{"compound": "CaCuMg14O16", "space_group": "Pmmm", "method": "r2SCAN+U", "Ca-site V_zz [×10²¹ V/m²]": -3.95, "Ca-site field-gradient asymmetry parameter": 0.62, "abs(C_Q) for Ca [MHz]": 3.89, "highest pure quadrupole resonance frequency of calcium [MHz]": 0.800, "Cu-site V_zz [×10²¹ V/m²]": 25.1, "Cu-site field-gradient asymmetry parameter": 0.43}
{"compound": "PdCu3", "space_group": "I4/mmm", "method": "DFT (r2SCAN)", "Pd-site V_zz [×10²¹ V/m²]": 0.54, "Pd-site field-gradient asymmetry parameter": 0.00, "abs(C_Q) for Pd [MHz]": 8.62, "highest pure quadrupole resonance frequency of palladium [MHz]": 2.59}
{"compound": "NiRh3Ir3", "space_group": "P63/m", "method": "DFT (r2SCAN)", "mean Bader effective charge Q_B of Ni [e]": 0.32, "mean Bader effective charge Q_B of Rh [e]": 0.04, "mean Bader effective charge Q_B of Ir [e]": -0.14}
{"compound": "skutterudite-type NiSb3", "method": "DFT (r2SCAN)", "second-order elastic constant C11 [GPa]": 151, "second-order elastic constant C12 [GPa]": 44.1, "second-order elastic constant C44 [GPa]": 31.0}
{"compound": "KPbMnBr5", "space_group": "C2/c", "method": "r2SCAN+U+rVV10", "total magnetic moment per atom [μB/atom]": 0.0}
{"compound": "RbAcMo2O8", "space_group": "P4/nnc", "method": "DFT (r2SCAN)", "theoretical lowest direct bandgap [eV]": 4.34, "theoretical band gap in the presence of spin-orbit coupling [eV]": 4.34}
{"compound": "YIn", "space_group": "P4/mmm", "method": "DFT (r2SCAN)", "d ln M/d ln V": -0.12, "hydrostatic bulk modulus [GPa]": 60.3}
{"compound": "synchysite CaCe(CO3)2F", "method": "r2SCAN+U", "m*_DOS (electrons) [m₀]": 25, "electron effective density of states (Nc) at 300 K [per cm³]": 3.2e+21, "energy separation to the next conduction band of the same spin [eV]": 0.00, "energy separation to the opposite-spin conduction band minimum [eV]": 0.85, "DOS effective mass m*_DOS (holes) [m₀]": 25, "effective DOS N_v (T = 300 K) [per cm³]": 3.1e+21}
{"compound": "Mn3O4F2", "space_group": "P-1", "method": "r2SCAN+U", "second-order elastic constant C24 [GPa]": -35.7, "second-order elastic constant C25 [GPa]": -7.4, "second-order elastic constant C26 [GPa]": -1.2, "second-order elastic constant C34 [GPa]": 0.9, "second-order elastic constant C35 [GPa]": 5.5, "second-order elastic constant C36 [GPa]": 16.8}
{"compound": "AmTl9Po6", "space_group": "I4/m", "method": "r2SCAN+rVV10", "mean Bader effective charge Q_B of Am [e]": 1.35, "mean Bader effective charge Q_B of Tl [e]": 0.32, "mean Bader effective charge Q_B of Po [e]": -0.70}
{"compound": "Na3P3O6N3H3·H2O", "space_group": "C2", "method": "DFT (r2SCAN)", "electron effective mass m_e* at 21° to [10−1] [m₀]": 0.52, "electron effective mass m_e* at 7° to [101] [m₀]": 0.54, "electron m* (∥ b) [m₀]": 0.55}
{"compound": "Ta2GeC", "space_group": "P63/mmc", "method": "DFT (r2SCAN)", "DOS(E_F) [per eV per atom]": 0.29}
{"compound": "Rb2CaMgSb2", "space_group": "P-4m2", "method": "r2SCAN+rVV10", "minimum Ca–Sb interatomic distance [Å]": 3.05, "minimum Mg–Sb interatomic distance [Å]": 3.05, "minimum Rb–Sb interatomic distance [Å]": 3.77}
{"compound": "(C6H8N4)Cl2", "space_group": "C2/m", "method": "r2SCAN+rVV10", "effective hole mass 28° away from the [101] direction [m₀]": 2.9, "m_h* along b [m₀]": 6.9, "effective hole mass 9° away from the [10−1] direction [m₀]": 42}
{"compound": "K3Tl(IO3)6", "space_group": "P-1", "method": "DFT (r2SCAN)", "formation enthalpy [eV atom⁻¹]": -0.7}
{"compound": "CaLa2IrO6", "space_group": "P21/c", "method": "DFT (r2SCAN)", "Ca-site V_zz [×10²¹ V/m²]": 1.46, "Ca-site field-gradient asymmetry parameter": 0.99, "abs(C_Q) for Ca [MHz]": 1.44, "highest pure quadrupole resonance frequency of calcium [MHz]": 0.276, "La-site V_zz [×10²¹ V/m²]": -11.3, "La-site field-gradient asymmetry parameter": 0.29}